{"formula": "YPt2B", "sg": "P6222", "case": "r2SCAN structure", "xc": "HSE06 + Boltzmann transport with a constant relaxation time", "remark": "the same calculation in r2SCAN missed its lab check on Hall coefficients for a constant mean free path; the mean Hall coefficient's sign depends on the scattering that is assumed", "low-field Hall coefficient R_0 for H ∥ a at T = 295 K [×10⁻¹⁰ m³/C]": -28.3, "ordinary Hall coefficient R_0 in the low-field limit (T = 295 K, H ∥ c, negative for electrons) [×10⁻¹⁰ m³/C]": -31.4, "directional mean of the ordinary Hall coefficient for ω_cτ ≪ 1 at 295 K (R_H < 0 for electrons) [×10⁻¹⁰ m³/C]": -29.4}
{"formula": "Nb5Se4", "sg": "I4/m, #87", "case": "r²SCAN geometry", "xc": "r2SCAN+SOC + Boltzmann transport with a constant mean free path", "remark": "the same calculation in r2SCAN missed its lab check", "low-field Hall coefficient R_0 for H ∥ a at T = 295 K [×10⁻¹⁰ m³/C]": -1.10, "ordinary Hall coefficient R_0 in the low-field limit (T = 295 K, H ∥ c, negative for electrons) [×10⁻¹⁰ m³/C]": -6.59, "directional mean of the ordinary Hall coefficient for ω_cτ ≪ 1 at 295 K (R_H < 0 for electrons) [×10⁻¹⁰ m³/C]": -2.93}